{"formula": "MgZnO2", "sg": "P3m1", "case": "P3m1 order with 50% unlike pairs", "xc": "PBEsol", "energy relative to the P3m1 order with 33% unlike pairs [meV/atom]": -2.911}
{"formula": "hexagonal MgZn2O3", "sg": "#186", "xc": "PBE", "remark": "doubtful: it includes the strain energy of another functional's geometry", "energy relative to the P3m1 order with 33% unlike pairs [meV/atom]": 0.045}